Q: What does PBEsol on HSE06 geometries give for an O vacancy with added 2 F (charge 0; 5.5 Å into the amorphous In2O3 from the interface; nearest its centre are In at 1.3 Å, F at 1.4 Å and O at 2.1 Å) in a stack of amorphous In2O3 capped with amorphous HfO2 (remark: atoms' shifts narrowly missed their lab check; one small model of the interface; includes a wider rearrangement of the stack)?
A: The initial-state In 3d binding energy shift due to the defect, for a single atom 1.3 Å from the defect centre is 0.17 eV, the initial-state O 1s binding energy shift due to the defect, for a single atom 2.1 Å from the defect centre is -0.12 eV, the initial-state O 1s binding energy shift due to the defect, for a single atom 2.3 Å from the defect centre is 0.06 eV, the initial-state In 3d binding energy shift due to the defect, for a single atom 2.8 Å from the defect centre is 0.08 eV, the initial-state O 1s binding energy shift due to the defect, for a single atom 2.8 Å from the defect centre is 0.22 eV and the initial-state In 3d binding energy shift due to the defect, for a single atom 3.2 Å from the defect centre is 0.04 eV.